Computed values

HSE06 ΔSCF on r2SCAN+rVV10 geometries gives a surface Al atom (bonded to 3 O, and to F of the adsorbate; 2.8 Å below the adsorbate-free surface's top heavy atom) beside reacted XeF2 (split into Xe (with no bond to the surface) and 2 × F (on Al)) on am-Al₂O₃ with a surface F concentration of 7.2 at./nm² (surface coverage 0.90 nm⁻²) (remark: its lab check passed, but had no case like this; one small patch, and a learned potential made the glass; the surface is metastable, as it has a lower form; other products may be lower) an Al 2p3/2 chemical shift referenced to the substrate's own Al 2p3/2 line of 1.03 eV.